formula, space group, method, result
AgCu2MnSe4, "Fmm2, #42", DFT (PBEsol), theoretical band gap 0.00 eV
Y3As2, "R-3m, #166", MACE-MPA-0 (machine-learned potential), shear modulus (Hill average) 26.95 GPa; Young's modulus (Hill average) 69.97 GPa; elastic constant C11 103.7 GPa; elastic constant C12 32.61 GPa; elastic constant C13 38.19 GPa; elastic constant C33 94.81 GPa